DFT results

* GaInSSe, free-standing 2D crystal, in-plane strain: +0.5%, biaxial: DFT-r2SCAN ionization potential (IP) 6.21 eV
* GeSe, free-standing 2D crystal, in-plane strain: +1.6%, biaxial: DFT-PBE ionization potential (IP) 4.73 eV
* Hf3ZrSe4Te4, sheet, +3% biaxial strain in its plane: DFT-PBEsol (remark: doubtful) ionization potential (IP) 4.95 eV
* CaMgCl₄, free-standing 2D crystal: TPSS ionization potential (IP) 8.30 eV
* Al₂MgSe₄, free-standing 2D crystal: DFT-r2SCAN ionization potential (IP) 5.18 eV
* W₂SSe₃, free-standing 2D crystal, in-plane uniaxial ε = +0.8%, ⊥ shortest lattice translation: DFT-PBEsol (remark: doubtful) ionization potential (IP) 5.44 eV
* W2S3Se, sheet, +3% uniaxial strain along a shortest lattice vector, other dimensions held: DFT-PBE (remark: doubtful) ionization potential (IP) 5.35 eV
* InGaSe2, sheet: DFT-r2SCAN (remark: doubtful) ionization potential (IP) 6.35 eV
* InSbSeTe₂, free-standing 2D crystal: DFT (LDA) (remark: doubtful) ionization potential (IP) 5.61 eV
* O₃Br, free-standing 2D crystal: revPBE+D3(BJ) ionization potential (IP) 8.12 eV
* GaIn₅Se₆, free-standing 2D crystal, in-plane strain: +1%, biaxial: PBE+rVV10L (remark: doubtful) ionization potential (IP) 5.87 eV
* CaH₂O₂, free-standing 2D crystal, in-plane strain: +0.75%, biaxial: DFT-PBE ionization potential (IP) 4.91 eV
* InSbTe3, sheet: DFT-PBEsol (remark: doubtful) ionization potential (IP) 4.85 eV
* MoRe₂S₅Se, free-standing 2D crystal: DFT-PBEsol (remark: doubtful) ionization potential (IP) 4.76 eV
* TiZrSn₂S₈, free-standing 2D crystal: DFT-PBE ionization potential (IP) 6.50 eV
* Ga4Te2SeS, sheet: DFT-PBEsol (remark: doubtful) ionization potential (IP) 4.95 eV